optB88-vdW on rev-vdW-DF2 geometries gives an ordered monolayer of the carboxylic acid C11H5F17O2 (R-COOH → RCOO* + H*, R = 1H,1H,2H,2H-perfluorodecyl, H* on a surface anion) on bare GaN(10-10) surface (remark: this kind of calculation missed its lab check) an optimal packing density among 2.03, 2.43 and 3.04 (lowest energy per molecule) of 3.04 molecules/nm².

rev-vdW-DF2 predicts that an ordered monolayer of the alcohol C18H38O (R-OH → RO* + H*, R = octadecyl, H* on a surface anion) on bare tetragonal SrTiO3(001), TiO2-ended (remark: this kind of calculation missed its lab check; at one density or more, protons moved, so the layer isn't quite the equation's product) has a packing density with the lower energy per molecule (3.3 vs. 4.95) of 3.30 molecules/nm².